| crystal | symmetry | system | method | calculated E_gap [eV] |
|---|---|---|---|---|
| Pt8AgAu | P2/m, no. 10 | - | DFT (LDA) | 0.00 |
| AgSn2 | P63/mmc | on the lattice of AgIn2 | DFT-r2SCAN | 0.00 |
| Ga2Al2N3As | P3m1, no. 156 | +3% biaxial strain in the (0001) plane | rMS-RPBEl | 0.00 |
| BeCdZn2S4 | R3m, no. 160 | +3% biaxial strain in the (0001) plane, other dimensions held | DFT-HSE06 | 2.84 |